First-principles data

## La2PtAu [R-3m]
GGA-PBEsol results
formation energy from the elements: -0.88 eV per atom